Simulation summary

DFT (r2SCAN) gives O_i defect in amorphous Ga-Zn oxide, cation ratio Ga:Zn = 2:1 (in the -1 charge state, where oxygen bonds to gallium at 1.84 Å and to zinc atoms at 2.06 and 2.26 Å) (remark: a learned potential made the glass; a lower form of another sort isn't counted; the holes would rather be in the valence band) an AIM charge q(O) of that atom of -0.96 e.